Simulation summary

## Zr3Dy4O12 (space group No. 2)
r²SCAN results
hole mass (at 14° from a): 2.2 m_e
hole mass (at 14° from the normal to the ab plane): 4.8 m_e
hole mass (at 11° from b): 7.0 m_e

## C24H26N4O14 (space group No. 2)
r2SCAN+rVV10 results
hole mass (at 18° from b): 39 m_e

## BeCaNaSi2O6F (space group No. 19)
r²SCAN results
hole mass (along b): 5.4 m_e
hole mass (along a): 8.1 m_e

## C18H16N2O2S2 (space group No. 2)
r2SCAN+rVV10 results
hole mass (at 5° from b): 1.5 m_e
hole mass (at 6° from the normal to the bc plane): 7.6 m_e

## SbAsO4 (space group C2/c)
r²SCAN results
hole mass (at 5° from c): 2.1 m_e
hole mass (along b): 7.9 m_e
hole mass (at 5° from the normal to the bc plane): 26 m_e

## V3KO8 (space group No. 11)
r²SCAN results
hole mass (along b): 5.0 m_e
hole mass (at 2° from a): 6.4 m_e
hole mass (at 2° from the normal to the ab plane): 26 m_e

## NpCl4F (space group No. 87)
r2SCAN+rVV10 results
hole mass (in the ab plane): 24 m_e

## SnKF5 (space group No. 15)
r²SCAN results
hole mass (at 11° from the normal to the bc plane): 22 m_e
hole mass (along b): 38 m_e

## NpMgNaBr6 (space group No. 163)
r2SCAN+rVV10 results
hole mass (in the ab plane): 24 m_e

## CuCsC2 (space group No. 131)
r²SCAN results
hole mass (in the ab plane): 0.96 m_e
hole mass (along c): 6.5 m_e

## C7H8O9PbS (space group No. 2)
r2SCAN+rVV10 results
hole mass (at 7° from a): 2.8 m_e
hole mass (at 22° from [11−1]): 23 m_e

## beta-ZnCePO
r²SCAN results
hole mass (in the ab plane): 20 m_e

## Ga2BaGe2O8 (space group No. 14)
r²SCAN results
hole mass (at 8° from c): 9.5 m_e
hole mass (along b): 23 m_e
hole mass (at 8° from the normal to the bc plane): 39 m_e

## SnPb3Te4 (space group No. 123)
r2SCAN+rVV10 results
hole mass (in the ab plane): 0.10 m_e
hole mass (along c): 0.092 m_e

## Ca2Fr3Cl7 (space group No. 139)
r2SCAN+rVV10 results
hole mass (in the ab plane): 6.1 m_e
hole mass (along c): 18 m_e

## LiKSO4 (space group No. 173)
r²SCAN results
hole mass (in the ab plane): 13 m_e
hole mass (along c): 2.7 m_e

## Cd2HgF6 (space group No. 136)
r²SCAN results
hole mass (in the ab plane): 2.5 m_e
hole mass (along c): 21 m_e

## Mg2Li3SbO6 (space group No. 12)
r²SCAN results
hole mass (at 2° from the normal to the ab plane): 1.3 m_e
hole mass (at 2° from a): 4.3 m_e
hole mass (along b): 6.8 m_e

## C9H16N3O5P (space group No. 2)
r2SCAN+rVV10 results
hole mass (at 18° from [101]): 18 m_e
hole mass (at 17° from [10−1]): 24 m_e

## C14H34B18CoOS4 (space group No. 1)
r2SCAN+rVV10 results
hole mass (along a): 1.7 m_e

## NaH5P2O8 (space group No. 14)
r²SCAN results
hole mass (at 10° from a): 17 m_e
hole mass (along b): 18 m_e
hole mass (at 10° from the normal to the ab plane): 34 m_e

## Na4NiRhO6 (space group C2)
r2SCAN+U results
hole mass (at 5° from a): 3.4 m_e
hole mass (along b): 8.5 m_e
hole mass (at 5° from the normal to the ab plane): 9.7 m_e

## AgPm2KS4 (space group No. 63)
r2SCAN+rVV10 results
hole mass (along a): 0.38 m_e
hole mass (along c): 1.4 m_e
hole mass (along b): 4.2 m_e

## MgLi3Na3Br8 (space group No. 166)
r2SCAN+rVV10 results
hole mass (in the ab plane): 1.6 m_e
hole mass (along c): 6.8 m_e